Formula  Functional  Remark  Reaction energy at infinite separation of the adsorbed species [eV]
Co(CH3)Cl(ads) → CoCl(ads) + CH3(ads) on mixed-terminated (Al/Co) CoAl(110)  optB88-vdW//rev-vdW-DF2  this method puts whole depositions too far uphill; the program warned about an electronic state  -0.49
the reaction SiH3Cl* → SiH2Cl* + H* on Ni-terminated δ-Ni2Si(100) (axes b < a < c)  RPBE//rev-vdW-DF2  not checked against measurements  -0.37